DFT results

We ran LDA on SbOBr in P4/nmm, No. 129 and found that its conduction-band effective mass is 0.35 mₑ. When chalcostibite CuSbS2 in Pnma (at 3 GPa) is calculated with PBEsol (remark: doubtful: the result may have an error that comes from the set-up or the analysis), the conduction-band effective mass is 0.35 mₑ. When C2H7N3O2 in P-1 is calculated with HSE06+D3(BJ), the conduction-band effective mass is 3.27 mₑ. When MgHg2Te3 in Cc, No. 9 is calculated with WC, the conduction-band effective mass is 0.04 mₑ.